{"compound": "rock-salt GeC (001)", "system": "t_film = 10.8 Å", "method": "PET-OMat-S (machine-learned potential)", "surface formation energy [J/m²]": 0.71}
{"compound": "MnP-type WP (100)", "system": "t_film = 11.4 Å", "method": "MACE-MPA-0 (machine-learned potential)", "surface formation energy [J/m²]": 2.32}
{"compound": "W3Ni (111)", "space_group": "Pm-3m, cubic", "system": "t_film = 8.9 Å", "method": "PET-OMat-S (machine-learned potential)", "surface formation energy [J/m²]": 2.71}
{"compound": "delta-WN (11-20)", "system": "t_film = 4.3 Å", "method": "DFT-PBEsol", "surface formation energy [J/m²]": 2.26}
{"compound": "RuAl", "space_group": "P213", "system": "(001) surface, 7.1 Å film", "method": "DFT (LDA)", "surface formation energy [J/m²]": 2.52}
{"compound": "Y2CdZrO6 (001)", "space_group": "P2_1/c, monoclinic", "system": "t_film = 8.6 Å", "method": "DFT-PBE", "surface formation energy [J/m²]": 1.16}
{"compound": "Pd2BiSb (11-20)", "space_group": "P-6m2, hexagonal", "system": "t_film = 4.2 Å", "method": "r²SCAN+rVV10", "remark": "doubtful: it includes the strain energy of another functional's geometry", "surface formation energy [J/m²]": 0.75}
{"compound": "Cd2ZnTe3 (11-20)", "space_group": "P3m1, trigonal", "system": "t_film = 9.0 Å", "method": "PBE+D3(BJ)", "remark": "doubtful: it includes the strain energy of another functional's geometry", "surface formation energy [J/m²]": 0.36}
{"compound": "MoGeSi (100)", "space_group": "Pmn2_1, orthorhombic", "system": "t_film = 6.7 Å", "method": "DFT (LDA)", "surface formation energy [J/m²]": 2.34}
{"compound": "ReTe2 (001)", "space_group": "Pa-3, cubic", "system": "t_film = 9.8 Å", "method": "DFT-PBE", "surface formation energy [J/m²]": 0.51}
{"compound": "CaNi2P2", "space_group": "I4/mmm", "system": "(100) surface, 3.9 Å film", "method": "PET-OMAD-S (machine-learned potential)", "surface formation energy [J/m²]": 1.23}
{"compound": "Pb2SeTe", "space_group": "Pmc21", "system": "(110) surface, 9.5 Å film", "method": "DFT-PBEsol", "remark": "doubtful", "surface formation energy [J/m²]": 0.21}
{"compound": "FeSi-type ReSi (001)", "system": "t_film = 9.5 Å", "method": "DFT-PBEsol", "surface formation energy [J/m²]": 2.69}
{"compound": "thortveitite-type In2Ge2O7 (110)", "system": "t_film = 5.2 Å", "method": "DFT-PBEsol", "surface formation energy [J/m²]": 0.99}
{"compound": "ordered Sn0.5Si0.5C (10-10)", "space_group": "P6_3mc, hexagonal", "system": "t_film = 14.5 Å", "method": "DFT-PBE", "surface formation energy [J/m²]": 1.57}
{"compound": "orthorhombic PdSn (100)", "system": "t_film = 12.2 Å", "method": "rev-vdW-DF2", "remark": "doubtful: it includes the strain energy of another functional's geometry", "surface formation energy [J/m²]": 1.28}